Simulation summary

Al on Zn's site near the interface of amorphous Al2O3 on amorphous InGaZn4O7, 6.9 Å into the amorphous InGaZn4O7 from interface 2, at a site bonded to 4 O by hybrid DFT (HSE06) (remark: one site in one model; shallow levels aren't counted) => most stable charge state over the full E_F range of the a-InGaZn4O7 bandgap 1 e
interstitial In near the interface of amorphous HfO2 on amorphous InGaZn4O7, 6.0 Å into the amorphous HfO2 from interface 1, bonded to 6 O at charge +3, bonded to 1 Hf + 3 O at charge +1 by HISS (remark: one site in one model; shallow levels aren't counted) => most stable charge state over the full E_F range of the a-InGaZn4O7 bandgap 3 e